{"compound": "α-cristobalite SiO2(101) with 4.9 single silanols per nm²", "system": "etch step (*NH)SiF3 + HF(g) + H2O(g) → *NH2 + H2O(g) + SiF4(g) (HF breaking the last Si-N back bond, with H2O as the proton's relay), 1.63 nm² cell", "method": "HSE06-D3(BJ)//r2SCAN+rVV10 with a CCSD(T) cluster correction", "remark": "not checked against measurements", "co-adsorption energy of both molecules before reaction (negative if bound) [eV]": -1.17, "reaction energy (from the separated reactants to the separated products) [eV]": -0.62, "reaction energy (from the separated reactants to the adsorbed products, before desorption) [eV]": -1.30, "desorption energy of both gaseous products [eV]": 0.68}
{"compound": "Si(100)-(2×1), with one H on each dimer atom", "system": "etch step (*Si)2(*SiH)SiF + HF(g) + H2O(g) → (*Si)(*SiH)SiF2 + *SiH + H2O(g) (HF breaking the Si-Si back bond, with H2O as the proton's relay; biaxially strained by +2%), 1.23 nm² cell", "method": "HSE06-D3(BJ)//r2SCAN+rVV10", "remark": "not checked against measurements", "co-adsorption energy of both molecules before reaction (negative if bound) [eV]": -0.85, "reaction energy (from the separated reactants to the separated products) [eV]": -0.74, "reaction energy (from the separated reactants to the adsorbed products, before desorption) [eV]": -1.08, "desorption energy of the gaseous product [eV]": 0.34}
{"compound": "β-Si3N4(0001) surface with 6.0 NH2 groups and 6.0 NH groups per nm²", "system": "etch step (*N)2GeF2 + HF(g) + H2O(g) → (*N)GeF3···*NH + H2O(g) (HF adding across the Ge-N back bond, with H2O as the proton's relay; once the site has reacted with 1 HF; Ge in place of the reacting Si atom; the site also has a dative bond to *NH2), simulation box with 1.50 nm² in-plane area", "method": "HSE06-D3(BJ)//r2SCAN+rVV10", "remark": "not checked against measurements; a lower adsorbed state, with the proton already passed, may exist", "co-adsorption energy of both molecules before reaction (negative if bound) [eV]": -1.20}
{"compound": "slab of Ge(111) whose top-layer atoms are each capped with one H", "system": "etch step (*Ge)3GeH + H2O(g) + H2O(g) → (*Ge)3Ge(OH) + H2(g) + H2O(g) (H2O replacing H, with a second H2O as the proton's relay), simulation box with 1.25 nm² in-plane area", "method": "rev-vdW-DF2//r2SCAN+rVV10", "remark": "not checked against measurements", "co-adsorption energy of both molecules before reaction (negative if bound) [eV]": -0.48, "reaction energy (from the separated reactants to the separated products) [eV]": -0.07, "reaction energy (from the separated reactants to the adsorbed products, before desorption) [eV]": -0.45, "desorption energy of both gaseous products [eV]": 0.38}